DFT results

Compound	Functional	Remark	Barrier height ΦBn [eV]	Barrier height ΦBp [eV]
Ti(10-10) [P6_3/mmc]/YTaO4(010) [P2/c] interface	r2SCAN+rVV10 with HSE06 band edges	this method failed a lab check: a barrier's change between two metals on one substrate	1.27	4.36
InAlP2(001) contacted by TiSi	r2SCAN with HSE06 band edges	this method failed a lab check: a barrier's change between two contacts on one III–V crystal; this method failed a lab check: a barrier's change between two nitrides or other such compounds on Si or Ge	0.84	1.39
monolayer MoSi2N4 on Cr(110)	r2SCAN+rVV10 with HSE06 band edges	this method failed a lab check: a barrier's change between two contacts, against spectra	0.013	2.364
InGaP2(001) contacted by Pd2Ga	r2SCAN with HSE06 band edges	this method failed its lab check	1.09	0.64